Computed values

Compound; Space group; Functional; K0 [GPa]
CaAu₃Ge; P4/nmm; r²SCAN; 86
SrAlGe; P6̄m2; r²SCAN; 52